Simulation summary

At the DFT (PBEsol) level, Ca2SbH in P4/nmm shows a compression modulus of 45 GPa.
According to MACE-MPA-0 (machine-learned potential), TaPd4 in I4/m has a compression modulus of 191 GPa.
According to WC, HfHgCu<sub>4</sub> in #216 has a compression modulus of 186 GPa.
According to MACE-MPA-0 (machine-learned potential), KLaTi<sub>2</sub>O<sub>6</sub> in #12 has a compression modulus of 91 GPa.
At the PET-OMAD-S (machine-learned potential) level, CaInP in #156 shows a compression modulus of 39 GPa.
At the DFT (PBEsol) level, La2Ti4Co3Ir in Amm2 shows a compression modulus of 122 GPa.
According to DFT (PBEsol), NbFe2In in Fm-3m has a compression modulus of 213 GPa.
At the DFT (PBEsol) level, MgY<sub>2</sub>Ag in #225 shows a compression modulus of 57 GPa.